{"compound": "reaction Me-amd* → CH3CNCH3* + CH3N* on Sc/Si-terminated ScSi(010) (axes c < a < b)", "system": "Me-amd: N,N'-dimethylacetamidinate", "method": "rev-vdW-DF2", "remark": "the surface itself rearranges; the barrier may be too low, as DFT didn't follow the whole path", "N-C distance in the transition state (breaking bond) [Å]": 2.12, "magnitude of the transition state's imaginary frequency (rigid slab) [cm-1]": 157, "net Bader charge on the adsorbate in the transition state [e]": -1.80, "zero-point correction to the forward barrier [eV]": -0.14}